With ωB97M-V/C-PCM//B3LYP-D4, we obtain for Si–Br bond scission by OH⁻(aq) in the Si(SiH3)3–Br cluster representing a halogen-etched Si surface (1 M etchant, +6 explicit H2O, direct reaction, no adduct formed) (remark: this method missed its lab check; no saddle was found, so a constrained structure stands in for it) a free energy of activation for Si–O bond formation with Si–Br bond cleavage and 2 hydrogen transfers at 25 °C, measured from the isolated reactants of 32.4 kJ mol⁻¹.
Calculations on acidic W–O hydrolysis (cluster: WO2(OH)-OWO2OH, model for: WO3, etchant: aq. H3O⁺) (hydrolysis route, +1 explicit H2O, 1 M etchant) with LC-ωPBE-D3(BJ)/SMD//B3LYP-D4 (remark: this method missed its lab check; in ωB97M-V/SMD it lies below a neighboring minimum, so is no barrier from that side; includes the metal's uptake of water; the metal may hold too few waters; with so few waters the separated reactants lie too high, so the etchant seems too reactive; forms with a further bridge, which can be much lower, were left out) yield a ΔG‡ (W–O cleavage, 25 °C, vs. separated reactants) of 46.5 kJ mol⁻¹.